With DFT-r2SCAN, we obtain for a Ga atom (neighbours O at 1.85, 1.88, 1.91, 1.97 and 2.02 Å; nearest metal Ga at 2.84 Å; 5.26 Å from the defect) at an O vacancy (charge +1; the missing O was bonded to 3 Ga; nearest metals Ga at 1.8 Å, Ga at 2.1 Å, Ga at 3.0 Å, Ga at 3.2 Å and Ga at 3.3 Å) in amorphous Ga2O3 (a-Ga2O3) (remark: not checked against measurements; a learned potential made the glass; this method's Ga and In couplings were 30 to 70% too small in two measured radicals; the isotropic part lacks core polarization; this form is never the stable one in HSE06) an isotropic hyperfine coupling a_iso of gallium-69 of 28.5 MHz, a ⁶⁹Ga hyperfine tensor eigenvalue closest to zero of 26.9 MHz, an intermediate-magnitude principal component of the gallium-69 hyperfine interaction of 27.0 MHz and a ⁶⁹Ga hyperfine principal value (largest in magnitude) of 31.6 MHz.
Calculations on a Ga atom (neighbours O at 1.91, 1.92, 1.94, 1.96 and 1.98 Å; nearest metal Ga at 2.83 Å; 4.82 Å from the defect) at an O vacancy (charge +1; the missing O was bonded to 2 Ga and 1 Zn; nearest metals Ga at 1.6 Å, Zn at 2.0 Å, Ga at 2.5 Å, Ga at 2.8 Å and Ga at 3.2 Å) in amorphous Ga-Zn oxide (Ga:Zn = 5:1) with DFT-r2SCAN (remark: not checked against measurements; a learned potential made the glass; this method's Ga and In couplings were 30 to 70% too small in two measured radicals; the isotropic part lacks core polarization; this form is never the stable one in HSE06) yield an isotropic hyperfine coupling a_iso of gallium-69 of 60.1 MHz, a ⁶⁹Ga hyperfine tensor eigenvalue closest to zero of 58.4 MHz, an intermediate-magnitude principal component of the gallium-69 hyperfine interaction of 58.5 MHz and a ⁶⁹Ga hyperfine principal value (largest in magnitude) of 63.4 MHz.
Calculations on a Ga atom (neighbours O at 1.82, 1.87, 1.89 and 1.90 Å; nearest metal Zn at 2.88 Å; 5.29 Å from the defect) at an O vacancy holding one H (charge 0; as H on metal; the missing O was bonded to 2 Ga and 2 Zn; nearest metals Ga at 1.7 Å, Zn at 2.5 Å, Ga at 2.9 Å, In at 3.3 Å and Zn at 3.5 Å) in amorphous InGaZnO4 of low density (5.24 g/cm³) with DFT-r2SCAN (remark: not checked against measurements; a learned potential made the glass; this method's Ga and In couplings were 30 to 70% too small in two measured radicals; the isotropic part lacks core polarization; this form is never the stable one in HSE06) yield an isotropic hyperfine coupling a_iso of gallium-69 of 50.2 MHz, a ⁶⁹Ga hyperfine tensor eigenvalue closest to zero of 47.5 MHz, an intermediate-magnitude principal component of the gallium-69 hyperfine interaction of 48.5 MHz and a ⁶⁹Ga hyperfine principal value (largest in magnitude) of 54.6 MHz.
Calculations on a Ga atom (neighbours O at 1.83, 1.83 and 1.86 Å; nearest metal Ga at 2.83 Å; 4.89 Å from the defect) with the most spin in its sphere at an O vacancy holding one H (charge 0; as H on metal; the missing O was bonded to 2 Ga and 1 Zn; nearest metals Zn at 1.9 Å, Ga at 1.9 Å, Ga at 2.3 Å, Zn at 3.3 Å and Ga at 3.3 Å) in amorphous Ga-Zn mixed oxide with a molar Ga-to-Zn ratio of 1:1 with LAK on r2SCAN geometries (remark: not checked against measurements; a learned potential made the glass; the isotropic part lacks core polarization; this form is never the stable one in HSE06) yield an isotropic hyperfine coupling a_iso of gallium-69 of 1032 MHz, a ⁶⁹Ga hyperfine tensor eigenvalue closest to zero of 963 MHz, an intermediate-magnitude principal component of the gallium-69 hyperfine interaction of 966 MHz and a ⁶⁹Ga hyperfine principal value (largest in magnitude) of 1167 MHz.
With LAK on r2SCAN geometries, we obtain for a Ga atom (neighbours O at 1.86, 1.88, 1.94, 1.97 and 2.25 Å; nearest metal Ga at 3.02 Å; 4.72 Å from the defect) at an O vacancy (charge +1; the missing O was bonded to 1 In and 2 Ga; nearest metals Ga at 1.7 Å, In at 1.9 Å, Ga at 2.3 Å, Ga at 3.2 Å and Ga at 3.4 Å) in amorphous In-Ga mixed oxide with a molar In-to-Ga ratio of 1:5 (remark: not checked against measurements; a learned potential made the glass; the isotropic part lacks core polarization; this form is never the stable one in HSE06) an isotropic hyperfine coupling a_iso of gallium-69 of 61.9 MHz, a ⁶⁹Ga hyperfine tensor eigenvalue closest to zero of 59.4 MHz, an intermediate-magnitude principal component of the gallium-69 hyperfine interaction of 59.7 MHz and a ⁶⁹Ga hyperfine principal value (largest in magnitude) of 66.7 MHz.
With HSE06 on r2SCAN geometries, we obtain for a Ga atom (neighbours O at 1.85, 1.86, 1.86 and 1.87 Å; nearest metal Ga at 3.09 Å; 2.93 Å from the defect) at interstitial H (charge 0; as H on metal; nearest metals Zn at 1.7 Å, Zn at 1.8 Å, Ga at 2.9 Å, Ga at 3.0 Å and In at 3.1 Å) in amorphous In-Ga-Zn-O (In:Ga:Zn = 1:4:1) (remark: a learned potential made the glass; the structure isn't a minimum in HSE06; this method's Ga and In couplings were 30 to 70% too small in two measured radicals; the isotropic part lacks core polarization; this form is never the stable one in HSE06) an isotropic hyperfine coupling a_iso of gallium-69 of -26.3 MHz, a ⁶⁹Ga hyperfine tensor eigenvalue closest to zero of -25.5 MHz, an intermediate-magnitude principal component of the gallium-69 hyperfine interaction of -26.2 MHz and a ⁶⁹Ga hyperfine principal value (largest in magnitude) of -27.1 MHz.
With HSE06 on r2SCAN geometries, we obtain for a Ga atom (neighbours O at 1.77, 1.83 and 1.83 Å; H at 1.73 Å; nearest metal Zn at 2.73 Å; 1.73 Å from the defect) at an O vacancy holding two H (charge +1; as two H on metals; the missing O was bonded to 2 Ga and 1 Zn; nearest metals Zn at 1.8 Å, Ga at 1.9 Å, Ga at 2.2 Å, Ga at 3.0 Å and Ga at 3.3 Å) in amorphous Ga-Zn oxide (Ga:Zn = 2:1) (remark: a learned potential made the glass; the structure isn't a minimum in HSE06; this method's Ga and In couplings were 30 to 70% too small in two measured radicals; the isotropic part lacks core polarization; this form is never the stable one in HSE06) an isotropic hyperfine coupling a_iso of gallium-69 of -39.3 MHz, a ⁶⁹Ga hyperfine tensor eigenvalue closest to zero of 14.1 MHz, an intermediate-magnitude principal component of the gallium-69 hyperfine interaction of -63.9 MHz and a ⁶⁹Ga hyperfine principal value (largest in magnitude) of -68.0 MHz.
Calculations on a Ga atom (neighbours O at 1.83, 1.85, 1.86 and 1.90 Å; nearest metal Zn at 2.90 Å; 4.49 Å from the defect) at an O vacancy (charge +1; the missing O was bonded to 2 In, 1 Ga and 1 Zn; nearest metals In at 2.1 Å, Zn at 2.2 Å, In at 2.4 Å, Ga at 3.0 Å and Zn at 3.1 Å) in amorphous In-Ga-Zn-O (In:Ga:Zn = 1:3:2) with HSE06 on r2SCAN geometries (remark: not checked against measurements; a learned potential made the glass; this method's Ga and In couplings were 30 to 70% too small in two measured radicals; the isotropic part lacks core polarization; this form is never the stable one in HSE06) yield an isotropic hyperfine coupling a_iso of gallium-69 of 90.0 MHz, a ⁶⁹Ga hyperfine tensor eigenvalue closest to zero of 87.0 MHz, an intermediate-magnitude principal component of the gallium-69 hyperfine interaction of 87.0 MHz and a ⁶⁹Ga hyperfine principal value (largest in magnitude) of 97.0 MHz.
Calculations on a Ga atom (neighbours O at 1.79, 1.81 and 1.86 Å; nearest metal Ga at 2.78 Å; 1.91 Å from the defect) at an O vacancy (charge +1; the missing O was bonded to 2 Ga and 1 Zn; nearest metals Ga at 1.9 Å, Zn at 1.9 Å, Ga at 1.9 Å, Ga at 3.1 Å and Ga at 3.3 Å) in amorphous In-Ga-Zn oxide (In:Ga:Zn = 1:2:1) with LAK on r2SCAN geometries (remark: not checked against measurements; a learned potential made the glass; the structure isn't a minimum in HSE06; the isotropic part lacks core polarization; this form is never the stable one in HSE06) yield an isotropic hyperfine coupling a_iso of gallium-69 of 494 MHz, a ⁶⁹Ga hyperfine tensor eigenvalue closest to zero of 458 MHz, an intermediate-magnitude principal component of the gallium-69 hyperfine interaction of 459 MHz and a ⁶⁹Ga hyperfine principal value (largest in magnitude) of 566 MHz.
Calculations on a Ga atom (neighbours O at 1.83, 1.88 and 1.89 Å; nearest metal Zn at 2.84 Å; 1.58 Å from the defect) with the most spin in its sphere at an O vacancy (charge +1; the missing O was bonded to 1 In and 2 Ga; nearest metals Ga at 1.6 Å, Ga at 2.0 Å, In at 2.5 Å, Zn at 3.4 Å and Zn at 3.5 Å) in amorphous In-Ga-Zn oxide (In:Ga:Zn = 2:1:2) with HSE06 on r2SCAN geometries (remark: not checked against measurements; a learned potential made the glass; the structure isn't a minimum in HSE06; it may ionize in a larger cell; this method's Ga and In couplings were 30 to 70% too small in two measured radicals; the isotropic part lacks core polarization; this form is never the stable one in HSE06) yield an isotropic hyperfine coupling a_iso of gallium-69 of 2798 MHz, a ⁶⁹Ga hyperfine tensor eigenvalue closest to zero of 2715 MHz, an intermediate-magnitude principal component of the gallium-69 hyperfine interaction of 2716 MHz and a ⁶⁹Ga hyperfine principal value (largest in magnitude) of 2962 MHz.
Calculations on a Ga atom (neighbours O at 1.79, 1.83 and 1.93 Å; nearest metal Zn at 2.82 Å; 1.78 Å from the defect) with the most spin in its sphere at an O vacancy (charge +1; the missing O was bonded to 1 Ga and 2 Zn; nearest metals Ga at 1.8 Å, Zn at 1.8 Å, Zn at 1.8 Å, Zn at 3.1 Å and Zn at 3.4 Å) in amorphous Ga-Zn mixed oxide with a molar Ga-to-Zn ratio of 1:5 with DFT-r2SCAN (remark: not checked against measurements; a learned potential made the glass; this method's Ga and In couplings were 30 to 70% too small in two measured radicals; the isotropic part lacks core polarization; this form is never the stable one in HSE06) yield an isotropic hyperfine coupling a_iso of gallium-69 of 997 MHz, a ⁶⁹Ga hyperfine tensor eigenvalue closest to zero of 950 MHz, an intermediate-magnitude principal component of the gallium-69 hyperfine interaction of 955 MHz and a ⁶⁹Ga hyperfine principal value (largest in magnitude) of 1086 MHz.
With DFT-r2SCAN, we obtain for a Ga atom (neighbours O at 1.81, 1.84, 1.89 and 1.95 Å; nearest metal Zn at 2.79 Å; 4.02 Å from the defect) at an O vacancy holding one H (charge 0; as H on metal; the missing O was bonded to 1 Ga and 2 Zn; nearest metals Ga at 1.8 Å, Zn at 1.9 Å, Zn at 2.1 Å, Zn at 3.0 Å and Ga at 3.4 Å) in amorphous Ga-Zn oxide (Ga:Zn = 1:2) (remark: not checked against measurements; a learned potential made the glass; this method's Ga and In couplings were 30 to 70% too small in two measured radicals; the isotropic part lacks core polarization; this form is never the stable one in HSE06) an isotropic hyperfine coupling a_iso of gallium-69 of -25.8 MHz, a ⁶⁹Ga hyperfine tensor eigenvalue closest to zero of -24.7 MHz, an intermediate-magnitude principal component of the gallium-69 hyperfine interaction of -25.8 MHz and a ⁶⁹Ga hyperfine principal value (largest in magnitude) of -26.9 MHz.